Simulation summary

PBEsol ΔSCF on r2SCAN+rVV10 geometries run on hydroxyl-covered monoclinic HfO2(001) with a bridging OH density of 7.6 × 10¹⁴ cm⁻², surface Hf atom (bonded to 6 O, and to N of the adsorbate; 1.1 Å below the adsorbate-free surface's top heavy atom) beside intact adsorbed aniline, adsorption density 0.95 nm⁻² (remark: its lab check passed, but had no case like this; its calibration, in a metal, may not carry over; less sure for a transition metal in a compound) finished: EB(Hf 4f7/2) (adsorbate-free surface E_vac = 0, calibrated to one experimental line) = 20.88 eV